Calculated properties

r²SCAN+rVV10 predicts that an isolated slab with 6 metal-atom layers built from bulk ferroelectric Pca21 ZrO2 in the (001) orientation (polar axis c, with 1 × (3 O replaced by 2 N) on each face per 27 Å² cell, faces named by its polarization as cut) (remark: not checked against measurements; the film left that phase as it relaxed, and what it became depends on the search) has a d_1,2 (cation layers numbered from the P+ surface) of 2.531 angstrom, a d_2,3 (cation layers numbered from the P+ surface) of 2.316 angstrom, a d_3,4 (cation layers numbered from the P+ surface) of 2.853 angstrom, a d_4,5 (cation layers numbered from the P+ surface) of 2.229 angstrom and a d_5,6 (cation layers numbered from the P+ surface) of 2.613 angstrom.